crystal & space group & theory & remark & magnetization M [μB/atom] \\
\hline
Fe4ZnB4 & P-4m2 & r²SCAN & - & 0.9 \\
ZnFe$_6$O$_7$ & C2, No. 5 & r2SCAN+U & - & 0.0 \\
Hf$_3$Pd$_4$Bi$_4$ & Amm2, No. 38 & r²SCAN & - & 0.0 \\
BaTiO3 & C2221 & r²SCAN & - & 0.0 \\
TbW$_4$C$_4$ & I4/m, No. 87 & r²SCAN & 4f moments left out & 0.0 \\
KBr2F & Pmc21 & r²SCAN & - & 0.0 \\
Sb$_2$S$_3$ & P2$_1$/m, No. 11 & r2SCAN+rVV10 & - & 0.0 \\
Mo3O9·H2O & Cm & r²SCAN & - & 0.0 \\
Ba2Pt2Si & Immm & r²SCAN & - & 0.0 \\
AgAuS & C2/m & PBEsol & - & 0.0 \\
LiSmSe2 & P3m1 & r2SCAN+rVV10 & 4f moments left out & 0.0 \\
In$_6$Pd$_6$Pr & P6/mmm & r2SCAN+rVV10 & 4f moments left out & 0.0 \\
ZrNb$_6$ & I4/mmm, No. 139 & r²SCAN & - & 0.0 \\
Ca$_2$CuH$_3$ & Immm, No. 71 & r²SCAN & - & 0.0 \\
Te$_3$I$_4$Br$_4$ & C2/m, No. 12 & optB86b-vdW & - & 0.0 \\
NbRe$_2$Si & Fm$\bar{3}$m, No. 225 & r²SCAN & - & 0.0 \\
BaPtV$_2$O$_8$ & C2/m, No. 12 & r²SCAN & - & 0.0 \\
CuSe & F-43m & r2SCAN+rVV10 & - & 0.0 \\
ordered Rb$_{0.5}$K$_{0.5}$Au$_2$ & Cmcm, No. 63 & r2SCAN+rVV10 & - & 0.0 \\
Cd(NO$_3$)Br & Cc, No. 9 & r2SCAN+rVV10 & - & 0.0 \\
KB5C & Pm & r²SCAN & - & 0.0 \\
Ti$_3$Se$_4$ & P6$_3$/m, No. 176 & r²SCAN & - & 0.0 \\
double perovskite Ba2CdWO6 & Fm-3m & HSE06 & - & 0.0 \\
LaSeCl & Pnma & r2SCAN+rVV10 & - & 0.0 \\
LaSbSe & P4/nmm, No. 129 & r²SCAN & - & 0.0 \\
Rh$_2$O$_3$(II) & - & r²SCAN & - & 0.0 \\
CsGaH$_4$ & R3m, No. 160 & r²SCAN & - & 0.0 \\
triclinic Ag$_2$Mo$_2$O$_7$ & - & r²SCAN & - & 0.0 \\
CaZnN & P4/nmm & r²SCAN & the magnetic order is undecided & 0.0 \\
HgF & I4/mmm, No. 139 & r²SCAN & - & 0.0 \\
PtInTe & F$\bar{4}$3m, No. 216 & PBEsol & - & 0.0 \\
Rb2ZnGeSe4 & I-4 & r²SCAN & - & 0.0 \\